DFT results

Compound & Case & Functional & Remark & ¹⁷O quadrupolar coupling constant C_Q [MHz] & Quadrupolar asymmetry \\
\hline
amorphous InGaZnO4 of low density (5.53 g/cm³) & O atom (bonded to 2 In and 1 Ga; 2.44 Å from the defect) at interstitial H (charge -1; as H on metal; nearest metals In at 1.8 Å, In at 2.0 Å, In at 3.3 Å, Zn at 3.4 Å and Ga at 3.4 Å) & DFT (r2SCAN) & such values missed their lab check; a learned potential made the glass; usually not the lowest form at this charge & 5.67 & 0.56 \\